{"formula": "amorphous Si0.65N0.18O0.09C0.08 (2.671 g/cm3)", "xc": "r2SCAN+rVV10", "remark": "a learned potential made the glass; this method failed its lab check; its conductivities tend to be low", "κ at 300 K in the Allen-Feldman model [W/(m·K)]": 0.854, "thermal diffusivity a (T = 300 K) [mm²/s]": 0.441}
{"formula": "amorphous Al65Si35 oxynitride with 25% N", "xc": "r2SCAN+rVV10", "remark": "a learned potential made the glass; this method failed its lab check; its conductivities tend to be low", "κ at 300 K in the Allen-Feldman model [W/(m·K)]": 1.31, "thermal diffusivity a (T = 300 K) [mm²/s]": 0.586}
{"formula": "amorphous Zr66Sc22Al6Nb6 oxide", "xc": "r2SCAN+rVV10", "remark": "a learned potential made the glass; this method failed its lab check; its conductivities tend to be low", "κ at 300 K in the Allen-Feldman model [W/(m·K)]": 1.11, "thermal diffusivity a (T = 300 K) [mm²/s]": 0.434}
{"formula": "amorphous Nb0.36Ti0.36Ta0.28O2.32", "xc": "r2SCAN+rVV10", "remark": "a learned potential made the glass; this method failed its lab check; its conductivities tend to be low", "κ at 300 K in the Allen-Feldman model [W/(m·K)]": 0.800, "thermal diffusivity a (T = 300 K) [mm²/s]": 0.356}